Calculations on an In atom (with a share of the trapped electrons; neighbours O at 2.27, 2.31 and 2.37 Å; nearest metal Zn at 3.00 Å; 2.82 Å from the defect) at interstitial H (charge -1; as a hydroxyl; nearest metals Ga at 2.3 Å, Zn at 2.4 Å, Zn at 2.5 Å, Zn at 2.6 Å and In at 2.6 Å) in amorphous InGaZnO4 (cooled at 3 K/ps) with r2SCAN ΔSCF (remark: not checked against measurements; a learned potential made the glass; it may ionize in a larger cell; metals trap two of the electrons, and in HSE06 such forms are almost never as stable as charge +1; without the cell's charged background, about 0.2 eV higher per unit of positive charge) yield an In 3d chemical shift in binding energy, referenced to the average of all In sites in the defect-free film of -0.79 eV.
Calculations on an In atom (neighbours O at 2.09, 2.17, 2.19 and 2.22 Å; H at 1.74 Å; nearest metal In at 3.27 Å; 1.74 Å from the defect) at interstitial H (charge -1; as H on metal; nearest metals In at 1.7 Å, In at 2.0 Å, In at 3.1 Å, In at 3.5 Å and Ga at 3.7 Å) in amorphous In-Ga-Zn oxide (In:Ga:Zn = 10:1:1) with r2SCAN ΔSCF (remark: not checked against measurements; a learned potential made the glass; usually not the lowest form at this charge; without the cell's charged background, about 0.2 eV higher per unit of positive charge) yield an In 3d chemical shift in binding energy, referenced to the average of all In sites in the defect-free film of -0.05 eV.